Calculated properties

compound  symmetry  system  method  remark  result
amorphous phase of In-Ga-Zn-O with 2:1:2 cation stoichiometry  -  Ga atom (bonded to 5 O at 1.87 to 2.01 Å), quenched, defect-free, sample ID 7  r2SCAN with semicore states  such values missed their lab check; a learned potential made the glass  ⁷¹Ga quadrupole coupling C_Q (eQV_zz/h) 12.5 MHz
OH-terminated α-cristobalite SiO2(101) with 4.9 OH nm⁻² as single silanols  -  reaction O-ZnMe* + NH3 → O-Zn(NH2)* + CH4 (co-reactant's ligand exchange; following O-H* + ZnMe2 → O-ZnMe* + CH4; the grafted Zn is bonded to one O of the surface), simulation cell of area 1.63 nm²  HSE06-D3(BJ)//r2SCAN+rVV10  -  calculated thin-slab band gap with surface states for the starting surface 6.36 eV; vacuum-aligned highest occupied eigenvalue of the initial slab -7.76 eV; vacuum-referenced LUMO level of the slab prior to the reaction -1.40 eV; calculated post-reaction bandgap of the thin slab with surface states included and any volatile product desorbed 5.33 eV; slab HOMO energy vs. vacuum after reaction (any gas-phase product removed) -6.81 eV; E_LUMO of the reacted slab vs. vacuum (any gas-phase product removed) -1.48 eV
CoSi2 (cobalt disilicide)  Fm-3m  chromium at the cobalt position (CrCo)  r2SCAN meta-GGA  -  Cr Bader charge 0.19 e; local magnetic moment on Cr 1.97 μB; nearest Cr–Si separation 2.40 Å
diamond-cubic Ge  Fd-3m  As on Ge's site next to S on Ge's site, at the measured lattice, charge +1, C3v symmetry, atom: the defect's S, with 3 Ge as neighbours  r2SCAN meta-GGA  -  highest single-atom vibrational wavenumber with all other atoms frozen 282 cm^-1; middle principal Einstein frequency of the atom with the rest of the lattice held fixed 282 cm^-1; single-atom vibrational frequency in the softest direction with all other atoms frozen 121 cm^-1
substitutional N on the Si site with added H near the Si4O5N2/Si(001) interface  -  2.1 Å from interface 1 on the Si side  HISS  one site in one model; a metastable level in HSE06; the passivant doesn't stay bonded at the defect; includes a wider rearrangement of the stack; its depth differs with its charge; the same calculation in HSE06 missed its lab check  (+2/+1) charge transition level above the Si VBM 0.48 eV
a-In-Ga-O (cation ratio In:Ga = 2:1)  -  In atom (bonded to 5 O; 3.33 Å from the defect) at an O vacancy holding one H (charge +1; as H on metal; the missing O was bonded to 2 In and 1 Ga; nearest metals Ga at 1.9 Å, In at 2.1 Å, In at 2.7 Å, In at 3.3 Å and In at 3.5 Å)  r2SCAN meta-GGA  such values missed their lab check, which had only other elements; a learned potential made the glass  quadrupole coupling constant C_Q of ¹¹⁵In 143 MHz; η (EFG) 0.85
amorphous InGaZnO4 surface carrying 6.9 × 10¹⁴ OH/cm²  -  band of the Al-O stretch of OH bonded to Al and In (one mode per cell) at the reacting site before the step O-AlCl2* + H2O → O-AlCl(OH)* + HCl (earlier: AlCl3 monomer binds at O-H and loses Cl as HCl), simulation cell of 1.2 nm²  r2SCAN+rVV10  not checked against measurements; one small patch, and a learned potential made the glass  out-of-plane IR intensity per cell 44 km/mol
gas-phase ion-pair formation e⁻ + SbCl3(OMe2) → SbCl2(OMe2)⁺ + Cl⁻ + e⁻  -  -  PBE0-D3(BJ)//ωB97X-D3(BJ)  not checked against measurements  minimum energy thermochemically required for the reaction at 0 K 6.60 eV
the reaction 2 Ru(Me-amd)2(CO)2(g) + 3 SiH4(g) → Ru2Si3(s) + 4 CH3NCCH2(g) + 2 C2H4(g) + 4 CO(g) + 4 H2(g) + 4 NH3(g)  -  Me-amd: N,N'-dimethylacetamidinate  CCSD(T) with measured sublimation enthalpies and rev-vdW-DF2's formation energy of the solid  -  ΔH(298 K) of reaction 3.99 eV
AlCl3* → AlCl2* + Cl* on Al/Sc-terminated Al3Sc(111) with 2.5 Me-amd per nm²  -  2.03 nm² cell, Me-amd: N,N'-dimethylacetamidinate  harmonic transition-state theory on rev-vdW-DF2  this method missed its lab check on clean surfaces' barriers; the saddle has no imaginary mode on a rigid slab; the layer rearranges into a higher form than its reference, and a lower one may exist; may be too fast, as any rise to the separated fragments isn't counted  log10 of the unblocked reaction probability per gas-surface encounter at 300 °C (no blocking by the layer) 0.0
Al(CH3)2Cl adsorbed on an aluminum-terminated Al3Ti(110) slab precovered with 6.4 iodine atoms per nm²  -  A = 1.4 nm²  rev-vdW-DF2  this method missed its lab check on clean surfaces; the surface itself rearranges; the layer rearranges into a lower form than its reference; an adsorbed state may be short-lived; an adsorbate has partly split; it binds differently on the clean surface  shift in adsorption energy vs. the clean surface (positive if weaker) 0.53 eV
dimerized Si(100) (2×1) with a single Cl chemisorbed on every dimer atom  -  one impact of a neutral 75 eV Ar atom, θ = 0°, impact point 0.1 Å from the uppermost Si atom, impact parameter 0.75 Å to an Cl at +1.9 Å and 0.10 Å to an Si at 0 Å relative to the top, T_s = 0 K, depth positive below the highest host atom, negative above  r2SCAN molecular dynamics  one trajectory, not a mean  net potential-energy increase ΔE_p after 434 fs 27.69 eV; net potential-energy increase ΔE_p after 518 fs 25.36 eV